Arsenic on the sulfur site in a sheet of Mn1 S2 (1 out of 24) was studied in PBEsol, where its work function Φ equals 5.7 eV.
tetragonal La1 Si4 Sr1 (100) (I$\bar{4}$m2, no. 119) (thickness t = 6.6 Å) was studied in r2SCAN, where its work function Φ equals 3.4 eV.
A (10$\bar{1}$0) surface slab of Pd2 Sc1 Sn1 (thickness ≈ 12 Å, indices referred to the ordered cell, Ag substituted for the outermost Pd) was studied in r2SCAN, where its work function Φ equals 3.8 eV.
The (0001) surface of Pt6Ga8Si (R-3) (10.5 Å film) was studied in r²SCAN+SOC, where its work function Φ equals 4.3 eV.
tetragonal Hf1 In3 Sc2 (101) (P4/mmm, no. 123) (thickness t = 9.2 Å) was studied in PBEsol, where its work function Φ equals 3.6 eV.
Within HSE06, rhombohedral La4 N2 O1 (11$\bar{2}$0) (R$\bar{3}$m, no. 166) (thickness t = 7.2 Å) is found to have a work function Φ of 2.5 eV.
L10 NiFe (110) (thickness t = 8.7 Å) was studied in PBEsol, where its work function Φ equals 4.7 eV.
cubic Ga1 Ge1 Pt1 (110) (F$\bar{4}$3m, no. 216) (thickness t = 6.3 Å) was studied in LDA, where its work function Φ equals 4.9 eV.
orthorhombic Mo3 Ta3 W2 (010) (Immm, no. 71) (thickness t = 11.2 Å) was studied in TASK, where its work function Φ equals 4.4 eV.
Within HISS, tetragonal Ga2 Pt1 Zr2 (100) (P4/mbm, no. 127) (thickness t = 9.7 Å) is found to have a work function Φ of 3.5 eV.
Within PBEsol, the (010) surface of ZrTiN (C2/m) (7.9 Å film) is found to have a work function Φ of 3.1 eV.
tetragonal Au1 Hf2 Ta1 (110) (P4/mmm, no. 123) (thickness t = 4.7 Å) was studied in r2SCAN, where its work function Φ equals 4.0 eV.
Within r2SCAN, the (100) surface of YbNi2Ge2 (I4/mmm) (6.0 Å film) is found to have a work function Φ of 4.0 eV.
Within LDA, a free-standing 2D crystal of rhombohedral S6 Sn2 V1 (R$\bar{3}$, no. 148) (1 layer thick) is found to have a work function Φ of 6.4 eV.
Within PBEsol, monoclinic Pt7 Sn3 (110) (C2/m, no. 12) (thickness t = 7.6 Å) is found to have a work function Φ of 5.0 eV.
The (100) surface of CoNiInSb (P21) (9.7 Å film) was studied in PBEsol, where its work function Φ equals 4.5 eV.